formula, case, theory, remark, "height of the crossing point above the initial-state minimum in the configuration coordinate diagram, electron capture at q = -1 [eV]", Marcus barrier height for electron trapping at the defect with charge -1 [eV]
baddeleyite-type hafnium dioxide, "interstitial nitrogen atom (N(i)), spin magnetic moments of 0 and 1 μB in charge states -1 and -2, respectively", DFT-r2SCAN, "one charge is never the lowest (negative U); one vibration describes it poorly; from an extrapolated curve; such barriers missed their lab check, and real ones can be far lower", 0.41, 0.29